Within OFR2, Hf2NiCu3Ga2 in P3m1 is found to have a calculated band gap of 0.00 eV.

Within HSE06, Al4IrCu in Pmmn, orthorhombic (superlattice with a 2 + 2 repeat) is found to have a calculated band gap of 0.00 eV.